Simulation summary

## bcc elemental iron [Im-3m], (0 0 1)-oriented surface, t<sub>film</sub> = 12.9 Å
DFT (PBEsol) results
WF: 4.05 eV
measured: work function = 4.68 eV (bcc, single crystal, (001) face)

## MgCdZnTe<sub>3</sub> [P3m1], neutral Zn on the Cd site, 24-atom simulation cell, with respect to the elemental phases
r2SCAN meta-GGA results
defect formation energy: 0.02 eV

## γ-tin(II) fluoride, (0 0 1)-oriented surface, t<sub>film</sub> = 12.4 Å
rSCAN results
ionization potential (IP): 5.98 eV

## AuCuSn<sub>8</sub> [C222], (0 1 0)-oriented surface, t<sub>film</sub> = 5.9 Å
DFT (PBE) results
average nearest-neighbour interatomic distance: 2.768 Å
extent of the slab's atomic coordinates along the surface normal: 2.753 Å
shortest interatomic contact: 2.750 Å

## W<sub>2</sub>Mo<sub>2</sub>S<sub>5</sub>Se<sub>3</sub>, I on the Se site (site 2 of 3) in a sheet, I doping level: 11.1%
LAK results
calculated maximum gap around the Fermi energy: 0.836 eV
calculated E<sub>LUMO</sub> − E<sub>HOMO</sub>: 0.662 eV

## PdNi<sub>5</sub> [C2/m], (1 0 0)-oriented surface, t<sub>film</sub> = 15.1 Å
DFT (PBEsol) results
magnetic moment: 0.63 μB/atom

## MoSi<sub>4</sub>C<sub>5</sub> [R3m]
GFN1-xTB (tight binding) results
elastic modulus C<sub>44</sub>: 85.52 GPa

## zirconium silicon sulfide (ZrSiS) [P4/nmm], (1 0 0)-oriented surface, t<sub>film</sub> = 8.9 Å
DFT (PBEsol) results
remark: doubtful: it includes the strain energy of another functional's geometry
surface energy: 1.84 J m-2

## Ni<sub>3</sub>Sn [P6<sub>3</sub>/mmc], (0001)-oriented surface, t<sub>film</sub> = 6.3 Å
RPBE results
WF: 4.53 eV

## ε-molybdic oxide
PBE0@PBE results
calculated electronic band gap: 4.04 eV
measured: MoO3 (α, orthorhombic): band gap = 3.0 eV (bulk, approximate value)

## SrTaNO2 [C2/m], neutral Ta vacancy (site 2 of 3), 40-atom cell, from the pure elements
DFT (PBEsol) results
defect formation energy: 14.49 eV

## ordered Sn<sub>0.5</sub>Ge<sub>0.5</sub>O<sub>2</sub>, (100) film, film thickness ca. 10 Å, Miller indices {110} in the underlying tetragonal lattice, S substitution at the outermost O positions
DFT (PBEsol) results
average nearest-neighbour interatomic distance: 1.990 Å
height difference Δz between the highest and lowest atoms: 10.48 Å
shortest interatomic distance between a substituted site and the remainder of the film: 2.422 Å

## ilmenite CdSnO3 [R-3], (11-20) surface, 5.5 Å film
revPBE results
ionization potential (IP): 6.30 eV

## Zr<sub>2</sub>AlN MAX phase, (10-10)-oriented surface, t<sub>film</sub> = 11.2 Å
DFT (PBEsol) results
WF: 3.88 eV

## Sn2Ge3 [C2/m], (100) surface, 6.2 Å film, hydrogen-capped
MACE-MPA-0 (machine-learned potential) results
surface formation energy with respect to the bulk and H<sub>2</sub> molecules: 0.386 J m-2

## SrCa<sub>2</sub>F<sub>6</sub> [I4/mmm]
DFT (PBEsol) results
remark: doubtful
hole effective mass (harmonic mean over directions): 2.061 m₀